rev-vdW-DF2 predicts that SrGeF6 in Fm-3m has an effective mass of electrons of 0.67 m_0.
r2SCAN+D3(BJ) gives In2Al5P3Sb4 in R3m an E_form of -0.3 eV atom⁻¹.
r2SCAN+D3(BJ) gives H3S2 in P1 (remark: without LO-TO splitting) a maximum zone-center phonon frequency (no LO-TO splitting) of 2675 cm^-1.
r²SCAN predicts that Mg3Zn4S5Se2 in R3m has an effective mass of electrons of 0.21 m_0.
r2SCAN+SOC gives SnSi4GeC4 in Cm (remark: doubtful: it includes the strain energy of another functional's geometry) an E_form of 0.1 eV atom⁻¹.
HSE gives Al2BP3 in P3m1 (under 1.5 GPa) a computed E_g^dir of 2.171 eV.
HSE predicts that Mo2C in P-3m1 has a N(E) within ~0.2 eV of E_F of 0.394 states/eV per atom and an average Fermi velocity of 7.545 10⁵ m/s.
HSE03+SOC predicts that K5AuO2Se in P4/mmm (on the lattice of K5AuO2Te) (remark: without LO-TO splitting) has a maximum zone-center phonon frequency (no LO-TO splitting) of 591 cm^-1.
r²SCAN gives Mg4NbPN6 in Cm (cell parameters taken from Mg4AsPN6) an average distance from each atom to its closest neighbor of 1.830 angstrom and an average nearest-neighbor distance at the 4-coordinate Nb site of 1.926 angstrom.
RPA@r2SCAN predicts that Ti2Tl in I4/mmm has an E_form of 0.0 eV atom⁻¹.
PET-OMAD-S (machine-learned potential) predicts that HfPdSi in P-6m2 has an E_form of -0.9 eV atom⁻¹.
GGA-PBEsol gives SrMg6Al2 in P4/mmm a mean atomic volume of 24 A^3/atom.
r²SCAN gives HfTiNi6 in P-6m2 (remark: doubtful) a phonon-induced electrical resistivity parallel to the basal plane at 300 K of 25.31 μΩ·cm, a c-axis electron-phonon resistivity at 300 K of 17.83 μΩ·cm, an e-ph coupling constant of 0.122 and an electron MFP at 300 K of 41.32 nm.
rVV10 predicts that H2Ba2SOI2 in Cm has a Debye temperature Θ_D from the average sound velocity of 158.7 K.
r²SCAN predicts that AlBAs2 in R3m (-1% uniaxial strain along [1-100]) has a computed energy gap of 0.7 eV.
r2SCAN+rVV10 gives laitakarite (Bi4Se3) an E_form of -0.3 eV atom⁻¹.
HSE12s predicts that Ba2Ag2Al in Immm (cell parameters taken from Sr2Ag2Al) has a N(E) within ~0.2 eV of E_F of 0.594 states/eV per atom.
GGA-PBEsol predicts that Ca2MgNi2 in Immm (remark: without LO-TO splitting) has a maximum zone-center phonon frequency (no LO-TO splitting) of 260 cm^-1.
r2SCAN+rVV10 gives CoAuCu in P3m1 (under biaxial strain of +3% in the (11-20) plane) a N(E) within ~0.2 eV of E_F of 0.657 states/eV per atom, an average Fermi velocity of 4.496 10⁵ m/s, a degree of spin polarisation around E_F of -58.93 %, a maximum spin magnetic moment on a single atom of 2.075 μB, an E(ε) − E(0) of 18.61 meV/atom and a direction-averaged in-plane stress σ_ip (positive for tension) of 7.113 GPa.
DSH gives GeC in P42/mnm a computed E_g^dir of 3.438 eV.
GGA-PBEsol gives K2MoF5 in P4/mmm (remark: not the ground state; doubtful: two programs disagree under PBEsol; without LO-TO splitting) a maximum zone-center phonon frequency (no LO-TO splitting) of 573 cm^-1.
DFT-LDA predicts that In2AlGaS4 in P1 has a computed E_g^dir of 1.223 eV.
r²SCAN gives Mg3ZnO in Pm-3m a N(E) within ~0.2 eV of E_F of 0.208 states/eV per atom.
HSE gives SrCa3Rh4Sn4 in I4mm a mean atomic volume of 24 A^3/atom.